Sn(NMe2)4 adsorbed on W(110), with half a layer of O in threefold hollows (2×1), coverage 0.88 per nm², intact by r²SCAN+rVV10 (remark: at best metastable, as a reacted form is lower in r2SCAN+rVV10) => closest bonding distance of adsorbate N to surface W 2.32 angstrom, closest bonding distance of adsorbate Sn to surface O 2.30 angstrom, largest change in d(Sn–N) from the free to the adsorbed molecule 0.165 angstrom, largest change in d(C–N) from the free to the adsorbed molecule 0.037 angstrom